Mg:HfO₂ in the antipolar Pbca phase, 3.12 cation% Mg, with compensating V_O on 1.56% of O sites, clamped to the polar phase's (001) plane at -3% biaxial strain, in its own lowest orientation, one quasi-random Hf31MgO63 cell by r²SCAN+rVV10 (remark: not checked against measurements) => relative energy (polar Pca2_1 film = 0) -91.7 meV per formula unit
Cu in #225, step edge parallel to [11̄0] between (110) terraces, unreconstructed, one layer high, from the vicinal (5 5 -1) surface with terraces 8.9 Å wide by DFT (PBEsol) => drop in ledge energy per repeat length on geometry optimization 3 meV, additional missing neighbours per period along the step compared with the terraces (within 3.03 Å) 0.0, period along the step edge 2.52 angstrom, h_step 1.26 angstrom
Ga₂O₃ (amorphous), Ga atom (neighbours O at 1.82, 1.87, 1.87 and 1.89 Å; nearest metal Ga at 2.82 Å; 2.04 Å from the defect) at an O vacancy (charge +1; the missing O was bonded to 3 Ga; nearest metals Ga at 1.9 Å, Ga at 2.0 Å, Ga at 2.2 Å, Ga at 3.1 Å and Ga at 3.3 Å) by HSE06 on r²SCAN geometries (remark: a learned potential made the glass; this form is never the stable one in HSE06) => local s spin magnetization inside the PAW sphere 0.007 electrons, spin-up minus spin-down p occupancy of the atom's PAW sphere 0.007 electrons, d-orbital spin population in the atom's PAW sphere 0.006 electrons
[Ti(NH₃)(H₂O)₅]3+ in water, octahedral, doublet by ωB97M-V/SMD//B3LYP-D4 with no outer waters => ε_HOMO -9.896 eV, LUMO eigenvalue (state may have diffuse character) -0.292 eV, gas-to-solution transfer energy (continuum solvent model) -1903.9 kJ/mol, dipole moment in the center-of-mass frame 1.80 D
Mo(110) + 3.6 S/nm² (adsorbed on the bare surface), 0.84 nm² cell by rev-vdW-DF2//r²SCAN+rVV10 (remark: r2SCAN+rVV10 missed its lab check on level shifts) => surface work function 5.02 eV, ΔWF vs. unmodified surface 0.25 eV
RuCl₄(a) + BH₂(a) → RuCl₃(a) + BH₂Cl(a) on a Ru(0001) surface by harmonic transition-state theory on RPBE//rev-vdW-DF2 (remark: further bonds break past the saddle) => log10 of the site-normalized forward rate constant in s⁻¹ at unit coverages, 200 °C 7.0, log10 of the site-normalized forward rate constant in s⁻¹ at unit coverages, 300 °C 8.1, log10 of the site-normalized forward rate constant in s⁻¹ at unit coverages, 400 °C 8.9, log10(k_rev/s⁻¹) at 300 °C, per site at unit coverages 8.8
the reaction CH3I* → CH3* + I* on Si-terminated hexagonal MoSi2(10-11) by harmonic transition-state theory on r²SCAN+rVV10//rev-vdW-DF2 (remark: the same calculation in rev-vdW-DF2 missed its lab check on barriers; the surface itself rearranges) => log10(k_rev/s⁻¹) at 300 °C, per site at unit coverages -10.5
α-cristobalite SiO₂(101) with 4.9 single Si-OH groups per nm², reaction O-Ru(EtCp)* + O3 → O-Ru(EtCpO3)* (oxidant's insertion; following O-H* + Ru(EtCp)(dmpd) → O-Ru(EtCp)* + Hdmpd; the grafted Ru is bonded to one O and one OH of the surface; dmpd = 2,4-dimethylpentadienyl), 1.63 nm² cell by HSE06-D3(BJ)//r²SCAN+rVV10 (remark: not checked against measurements; a spin crossing wasn't calculated; its electronic state is in doubt; one determinant describes ozone poorly; the surface has already gained unpaired spins) => activation barrier relative to the adsorbed state 0.88 eV, overall barrier height, largest energy difference between any state and a later, higher one 0.88 eV
monoclinic ZrO2 in P21/c, interstitial O next to interstitial O, in its lowest form at each charge by r2SCAN meta-GGA (remark: not checked against measurements) => trap level E_t − E_v (+1/+2) 0.32 eV, pressure dependence of the (+2/+1) level above E_V, d(E_T − E_V)/dP 6 meV/GPa, d[E_C − ε(+2/+1)]/dP -5 meV/GPa
(001) CuCl₂, top Cu atom (originally bonded to 4 Cl) carrying 2 HCOO (the surface has 2 Cl fewer), 1.67 nm² cell by r²SCAN+rVV10 (remark: a lower magnetic state may exist; a state may be metastable) => Bader atomic charge of Cu 1.13 e, total Bader charge of the ligands -1.21 e, outward relaxation of the Cu atom 0.00 angstrom, shortest Cu–surface bond length 2.25 angstrom, number of surface atoms still bonded to the Cu atom 2
the gas-phase reaction OCHCHCO → CHCHO + CO by a collision-limit estimate on r²SCAN-D4//PBE0-D3(BJ) with Lindemann falloff (remark: not checked against measurements; a species has a lower, rearranged form; the products need a change of spin) => log10 of an upper bound on the rate constant in s⁻¹ at 300 °C, in 100 Pa of N₂ -13.6
a free-standing (100) film of 6 cation layers cut from θ (C2/m) Al2O3, indexed on a 11.8 × 2.9 × 5.6 Å cell, 2×1 cell, with 2 × (O replaced by 2 F) on each face per 33 Å² cell by r²SCAN+rVV10 (remark: not checked against measurements) => average bond distance of surface fluorine coordinated by 1 cation 1.65 angstrom, mean Bader charge on surface fluorine atoms coordinated to 1 cation -0.84 e, mean bond length of surface fluorine with 2 cation neighbours 1.82 angstrom, ⟨q_Bader⟩ of surface F_2c -0.88 e, mean bond length of surface oxygen with 3 cation neighbours 1.76 angstrom, ⟨q_Bader⟩ of surface O_3c -1.64 e